DFT results

We ran r2SCAN+rVV10 on the reaction N-Zr(C5H5)(NMe2)2* + N2H4 → N-Zr(C5H5)(NMe2)(NHNH2)* + HNMe2 (co-reactant's ligand exchange; following N-H* + ZrCp(NMe2)3 → N-Zr(C5H5)(NMe2)2* + HNMe2; the grafted Zr is bonded to one NH of the surface) on β-Si3N4(0001) with 6.0 NH2 and 6.0 NH per nm² (1.50 nm² cell) and found that its vibrational zero-point contribution to the energy barrier from the adsorbed state is -0.12 eV, its ΔZPE‡ relative to the separated reactants is -0.06 eV, its zero-point vibrational energy (ZPVE) correction to the adsorption energy prior to reaction is 0.05 eV and its ZPE contribution to ΔE_rxn (separated products relative to separated reactants) is -0.01 eV.
We ran HSE on the manganese interstitial in alpha-Ga2O3 (remark: a lower state may be missing; less sure for a partly filled d or f shell; the host's gap may be too narrow; this method missed its lab check) and found that its (4+/3+) level relative to the valence band maximum is 1.73 eV, its (4+/3+) level's depth below the conduction band minimum is 2.90 eV, its (3+/2+) level relative to the valence band maximum is 2.69 eV, its (3+/2+) level's depth below the conduction band minimum is 1.95 eV, its (2+/+) level relative to the valence band maximum is 4.24 eV and its (2+/+) level's depth below the conduction band minimum is 0.40 eV.
When the oxygen self-interstitial neighboring a substitutional lanthanum impurity at the aluminum site in alpha-Al2O3 (q = -2) is calculated with r²SCAN (remark: such values missed their lab check, which had only other elements), the ΔEB(Al 2p) w.r.t. perfect bulk (initial-state approx., 1 atom, 4.0 Å from defect center) is -0.95 eV and the ΔEB(Al 2p) w.r.t. perfect bulk (initial-state approx., 1 atom, 4.5 Å from defect center) is -0.71 eV.
When MoO2Cl2 adsorbed on bare ZrN(100) (coverage 0.73 per nm², intact) is calculated with rev-vdW-DF2 (remark: the same calculation in r2SCAN+rVV10 missed its lab check), the adsorbate binding energy Eb (more negative = stronger binding) is -5.78 eV.